Simulation summary

Q: What does r2SCAN+rVV10 give for free-standing graphene with a 21.8° tilt boundary of pentagons and heptagons (in a periodic sheet of 96 atoms)?
A: The work function is 4.41 eV.

Task: estimate the PBEsol ΔSCF on r2SCAN+rVV10 geometries result for a C atom (in CH3O3S; bonded to 3 H and S) of reacted MeSO3H (split into CH3O3S (on Si) and H (on N)) on Si₃N₄ (amorphous, 4.3 NH₂ + 4.3 NH per nm²) (0.86 nm⁻² coverage) (remark: its lab check passed, but had no case like this; one small patch, and a learned potential made the glass; the surface is metastable, as it has a lower form; other products may be lower).
Answer: C 1s core-electron binding energy (CEBE) from the adsorbate-free substrate's vacuum level on a scale anchored to one measured line 290.63 eV

Task: estimate the rev-vdW-DF2 result for CH₂CCH adsorbed on the Ru(0001) surface.
Answer: adsorbate net charge from Bader charge analysis -0.67 e, adsorption-induced work function change at a coverage of one adsorbate per 1.02 nm² -0.47 eV and upper end of the adsorbate's harmonic vibrational spectrum 3065 cm-1

Task: estimate the r²SCAN result for Mn_In at the (111) CTB in AsIn [#216] (ortho-twin, in the -1 charge state).
Answer: Q_Bader(Mn), site nearest the fault plane 0.97 e, d_min(Mn–X) at the site nearest the fault plane, X = any neighboring atom 2.545 Å, net atomic charge of Mn from Bader analysis, far from the fault 0.97 e and shortest bond length of Mn in the bulk-like region away from the fault 2.541 Å

Q: What does HISS give for the point defect Be_Si in α-quartz O₂Si (N↑ − N↓ equivalent to 0 μB at q = 0 and 1 μB at q = -1) (remark: the spin is unsure; a lower electronic state was found; one vibration describes it poorly; such barriers missed their lab check, and real ones can be far lower)?
A: The Marcus electron-capture barrier, q = 0 is 0.18 eV, the ΔEb for hole capture, q = -1 (classical, from potential energy curves along the configuration coordinate) is 0.01 eV and the activation barrier for capture of a hole at charge -1, Marcus model is 0.09 eV.

Task: estimate the ωB97M-V//ωB97X-D3(BJ) result for the gas-phase fragmentation of Ga(SiH₃) into atomic gallium and SiH₃ (remark: not checked against measurements).
Answer: dissociation energy at 0 K 2.26 eV

Q: What does HSE give for the point defect Fe_B in cubic AsB?
A: The dNN(Fe–As) at q = +1 is 2.30 Å, the iron displacement from the lattice site in the +1 charge state is 0.06 Å, the dNN(Fe–As) at q = 0 is 2.25 Å, the iron displacement from the lattice site in the 0 charge state is 0.04 Å, the dNN(Fe–As) at q = -1 is 2.25 Å and the iron displacement from the lattice site in the -1 charge state is 0.03 Å.

Task: estimate the HSE result for Hg3NbF6 [P-31m] (r2SCAN structure) (remark: without dispersion, so weakly bound layers or chains may lie too far apart).
Answer: Fermi velocity averaged over the Fermi surface 18.1 ×10⁵ m/s

Q: What does r²SCAN give for an O atom (bonded to 1 In and 3 Zn at 1.91 to 2.32 Å) in a-InZnO (In:Zn = 1:1) (non-defective cell, melt-quench realization 1) (remark: such values missed their lab check; a learned potential made the glass)?
A: The ¹⁷O quadrupolar coupling constant C_Q is 3.49 MHz and the ηQ is 0.81.

Task: estimate the r²SCAN result for an O atom (bonded to 4 In at 2.12 to 2.26 Å) in amorphous indium gallium zinc oxide with an atomic ratio of In:Ga:Zn = 10:1:1 (non-defective cell, melt-quench realization 4) (remark: such values missed their lab check; a learned potential made the glass).
Answer: ¹⁷O quadrupolar coupling constant C_Q 1.44 MHz and ηQ 0.54

Q: What does DLPNO-CCSD(T)/CBS//B3LYP-D4 plus ωB97M-V/SMD solvation give for aqueous acid attack by H₃O⁺ on cluster-modeled AlN (Al(OH)₂(H₂O)-NHAl(OH)₂(H₂O)) with hydrolytic Al-N bond rupture (hydrolysis in 1 M etchant with 3 extra explicit solvent waters) (remark: this method missed its lab check; the change with temperature is unreliable; the metal has fewer neighbors than in many solids, so may react far more easily than its film; the metal may hold too few waters; ωB97M-V's barriers on metals are below measured ones; forms with a further bridge, which can be much lower, were left out)?
A: The per-bond log10 TST rate (rate in s⁻¹) for 1 M etchant at T = 80 °C is 3.4 and the per-bond log10 TST rate (rate in s⁻¹) for 1 M etchant at T = 160 °C is 4.7.

Task: estimate the PBE0-D3(BJ) on r2SCAN+rVV10 geometries result for the reaction Si-CH3 + H2 → Si-H + CH4 of one molecule with one Si-CH3 bond in organosilicate glass (SiCOH) in porous form (methyl:Si = 2:3, cell formula Si₂₇C₁₈O₄₅H₅₄) (attack on Si bonded to 3 O and 1 C, cleaving one typical 1.84 Å bond to C that carries 3 H and 1 Si, at 111°, 111° and 111° to that bond) (remark: the same calculation in r2SCAN+rVV10 missed its lab check on reaction energies; the glass is a bond-switching model).
Answer: reaction energy ΔE (from the isolated molecule and bare glass, byproduct released as gas, negative if favorable) -0.02 eV